Computed values

According to HSE06+D3(BJ), HfSnTe3S (space group P-1, no. 2) (remark: doubtful: it includes the strain energy of another functional's geometry) has an E_mix (ref. HfSnS4 and HfSnTe4, both C2/m) of 16.35 meV/atom.